{"compound": "romarchite (SnO)", "system": "2D sheet, 1-layer-thick film", "measured": "SnO (P4/nmm): electron affinity = 3.8 eV (printed film about 4 nm thick, UPS)", "method": "revPBE+D3(BJ)", "electron affinity [eV]": 2.19}
{"compound": "orthorhombic PdS2", "system": "2D sheet, 2 monolayers", "method": "LDA", "electron affinity [eV]": 4.92}
{"compound": "H6 Na2 Pt1", "space_group": "Fm-3m", "system": "(110) surface, 5.1 Å thick film", "method": "PBEsol", "electron affinity [eV]": 2.02}
{"compound": "Pt3 S1 Se5", "space_group": "Cm", "system": "2D sheet, 2 monolayers", "method": "PBE+D3(BJ)", "remark": "doubtful", "electron affinity [eV]": 4.44}
{"compound": "Bi1 Ga2 In2 P3", "space_group": "Cm", "system": "(010) surface, 10.2 Å thick film", "method": "r2SCAN", "electron affinity [eV]": 3.95}
{"compound": "Br2 O2 W1", "space_group": "Pmma", "system": "2D sheet, 1-layer-thick film", "method": "HSE06@PBE", "electron affinity [eV]": 5.66}
{"compound": "Ag1 In1 S2", "space_group": "Pna21", "system": "(010) surface, 8.2 Å thick film", "method": "r2SCAN", "electron affinity [eV]": 4.45}
{"compound": "ordered In0.5Ga0.5Se", "space_group": "P-3m1", "system": "2D sheet, 2 monolayers", "method": "r2SCAN+D3(BJ)", "remark": "doubtful", "electron affinity [eV]": 4.64}
{"compound": "C1 Ge1 Si2", "space_group": "P3m1", "system": "(11-20) surface, 3.5 Å thick film", "method": "PBE", "electron affinity [eV]": 4.43}
{"compound": "orthorhombic BaH2", "system": "(100) surface, 6.6 Å thick film", "method": "WC", "electron affinity [eV]": 2.12}
{"compound": "Br3 F3 Sc2", "system": "2D sheet", "method": "LDA", "remark": "doubtful", "electron affinity [eV]": 3.71}
{"compound": "tetragonal HfO2", "system": "(101) surface, 11.9 Å thick film", "measured": "HfO2 (phase not stated): electron affinity = 2.7 eV", "method": "HSE06@PBE", "electron affinity [eV]": 1.99}
{"compound": "4H-SiC", "space_group": "P63mc", "system": "(10-10) surface, 8.0 Å film, hydrogen-capped", "method": "LDA", "electron affinity [eV]": 2.46}
{"compound": "TiO2", "space_group": "Pnma", "system": "(001) surface, 13.5 Å film", "measured": "TiO2 (rutile, P42/mnm): electron affinity = 4 eV (single crystal, derived from Au barrier height, assuming effective mass 9 m0, Au Schottky barrier)", "method": "PBEsol", "electron affinity [eV]": 3.99}
{"compound": "rutile GeO2", "system": "(001) surface, 4.4 Å thick film", "method": "PBE+D3(BJ)", "electron affinity [eV]": 6.37}
{"compound": "Li1 Ni1 O2", "space_group": "C2/m", "system": "(100) surface, 9.6 Å thick film", "method": "PBE", "electron affinity [eV]": 6.33}